DFT results

thermal-mode ALD Mo on Mo(321) (precursor: MoO2Cl2, co-reactant: H2O), doses: 10 Pa for 2 s then 100 Pa for 10 s, with 5 s purges by a mean-field microkinetic model on optB88-vdW//rev-vdW-DF2 (worse than guessing on published processes) (remark: this model missed its lab check; every site acts as a step edge in the model; saturation is unsure, as dense layers rebuild the surface; no growth of Mo, with solid MoO2 favoured; that may be false, as this functional puts deposition too far uphill) => net Mo growth per cycle (100 °C) 0.00 atoms/nm², net Mo growth per cycle (200 °C) 0.00 atoms/nm², net Mo growth per cycle (300 °C) 0.00 atoms/nm², net Mo growth per cycle (400 °C) 0.00 atoms/nm²